When the (010) surface of CaYPt2 (space group Amm2) (9.6 Å film) is calculated with DFT (r2SCAN), the mean distance to the closest neighbouring atom is 2.793 angstrom, the geometric slab thickness excluding atomic radii is 7.854 angstrom and the closest atom–atom distance is 2.674 angstrom.
We ran hybrid DFT (HSE06) on a (001) slab of low-cristobalite BeF₂ (9.9 Å thick layer) and found that its mean distance to the closest neighbouring atom is 1.504 angstrom, its geometric slab thickness excluding atomic radii is 9.037 angstrom and its closest atom–atom distance is 1.400 angstrom.
When the (0001) surface of Au2Cu3 (space group R-3m) (7.1 Å film) is calculated with DFT (r2SCAN), the mean distance to the closest neighbouring atom is 2.515 angstrom, the geometric slab thickness excluding atomic radii is 5.944 angstrom and the closest atom–atom distance is 2.427 angstrom.
We ran DFT (r2SCAN) on a (110) slab of Mo₅Ag (space group C2/m) (7.7 Å thick layer) and found that its mean distance to the closest neighbouring atom is 2.498 angstrom, its geometric slab thickness excluding atomic radii is 6.051 angstrom and its closest atom–atom distance is 2.422 angstrom.